Computed values

[r²SCAN] CeZn5 in P6/mmm: interband part of Im ε(ω) at a photon energy of 0.5 eV = 73, interband part of Im ε(ω) at a photon energy of 0.75 eV = 43, interband part of Im ε(ω) at a photon energy of 1 eV = 34, interband part of Im ε(ω) at a photon energy of 1.25 eV = 33, interband part of Im ε(ω) at a photon energy of 1.5 eV = 31, interband part of Im ε(ω) at a photon energy of 2 eV = 24
[r²SCAN] Fr2UTe3O12 in R-3m: maximum sphere-projected spin moment = 0.95 μB
[r²SCAN] Na3ReF8 in I4/mmm: average rhenium spin moment with its induced spin polarisation included = 2 μB
[r2SCAN+rVV10] LaBi3Se6 in P21/m: C44 = 12.1 GPa, C55 = 9.6 GPa, C66 = 24.9 GPa, C15 = 2.1 GPa, C25 = 3.9 GPa, C35 = -0.2 GPa
[r²SCAN] TiV2As3 in Pmc21: first-neighbor distance r(V–As) = 2.41 angstrom, first-neighbor distance r(Ti–As) = 2.63 angstrom
[r²SCAN] La12Co5Ga in C2/m: first-neighbor distance r(La–Co) = 2.44 angstrom, first-neighbor distance r(La–Ga) = 3.48 angstrom
[r2SCAN+rVV10] Sr2AgAuBi2 in P-6m2 (remark: metallic, and in good metals electrons carry most of the heat): bulk modulus divided by modulus of rigidity = 1.76, longitudinal sound velocity = 3.08 km s⁻¹, transverse speed of sound = 1.75 km s⁻¹, vm = 1.95 km s⁻¹, Debye temperature θD = 188 K, amorphous limit of the lattice thermal conductivity = 0.38 W m-1 K-1
[r2SCAN shifted to the HSE06 gap] Na8GeP4 in Fd-3m: refractive index in the long-wavelength limit = 2.53, electronic part of the relative permittivity (εel) = 6.38, optical constant n at 589 nm = 2.72, E_onset (direct absorption, α = 1/μm) = 1.17 eV, computed absorption onset energy minus bandgap = 0.12 eV, E_onset (direct absorption, α = 10/μm) = 2.30 eV
[r²SCAN] TlH2PO3 in Pna21: computed direct band gap with SOC = 3.92 eV
[r²SCAN] Ti3RhAl2C in Fd-3m: C11 = 321 GPa, C12 = 107 GPa, C44 = 114 GPa
[r²SCAN] La2CuIn in P4/mmm: mean Bader effective charge QB of La = 1.17 e, mean Bader effective charge QB of Cu = -1.22 e, mean Bader effective charge QB of In = -1.13 e
[HSE06] BiAuOTe in P4/nmm: computed lowest direct bandgap = 0.84 eV, computed E_gap with SO coupling = 0.33 eV, computed direct band gap with SOC = 0.36 eV